When the conversion of adsorbed CH3CH(CH3)OH to adsorbed CH3CH(CH3)O plus adsorbed hydrogen on Ir(111) covered beforehand by 1.9 hfac per nm² (1.61 nm² cell, hfac: hexafluoroacetylacetonate) is calculated with harmonic transition-state theory on r2SCAN+rVV10//rev-vdW-DF2 (remark: the same calculation in rev-vdW-DF2 missed its lab check on clean surfaces' barriers; may be too fast, as any rise to the separated fragments isn't counted), the log10 of the forward rate constant in s⁻¹ (200 °C) is 4.5, the log10 of the forward rate constant in s⁻¹ (300 °C) is 6.0 and the log10 of the forward rate constant in s⁻¹ (400 °C) is 7.2.
When the reaction (CH3)3CNH2* → CH3C(CH2)(CH3)NH2* + H* on Ru(0001) precovered with 1.9 (MeCp) per nm² (1.59 nm² cell) is calculated with harmonic transition-state theory on RPBE//rev-vdW-DF2 (remark: may be too fast, as any rise to the separated fragments isn't counted; the reactant is unbound in this method, so this means little), the log10 of the forward rate constant in s⁻¹ (200 °C) is 2.3, the log10 of the forward rate constant in s⁻¹ (300 °C) is 4.0 and the log10 of the forward rate constant in s⁻¹ (400 °C) is 5.3.
We ran harmonic transition-state theory on rev-vdW-DF2 on the elementary step Rh(cyclo[CCHCHCHCH])(ads) → Rh(ads) + cyclo[CCHCHCHCH](ads) on the Rh(111) surface (remark: this method missed its lab check on barriers; an adsorbate's ring lies on the surface, and has nearly left its metal) and found that its log10 of the forward rate constant in s⁻¹ (200 °C) is 3.1, its log10 of the forward rate constant in s⁻¹ (300 °C) is 4.8 and its log10 of the forward rate constant in s⁻¹ (400 °C) is 6.0.
We ran harmonic transition-state theory on rev-vdW-DF2 on the reaction of adsorbed MoO2I2 with adsorbed Si to give adsorbed MoO2I and adsorbed SiI on Mo(321) pre-covered with 5.4 Si atoms per nm² (slab cell with a surface area of 1.11 nm²) (remark: this method missed its lab check on clean surfaces' barriers; it may split as it lands; may be too fast, as any rise to the separated fragments isn't counted) and found that its log10 of the forward rate constant in s⁻¹ (200 °C, per site at unit coverages) is 4.6, its log10 of the forward rate constant in s⁻¹ (300 °C, per site at unit coverages) is 6.0 and its log10 of the forward rate constant in s⁻¹ (400 °C, per site at unit coverages) is 7.0.